{"formula": "TlBi", "sg": "F-43m", "case": "(110) surface, 7.4 Å film", "xc": "PBE", "surface energy σ [J/m²]": 0.2}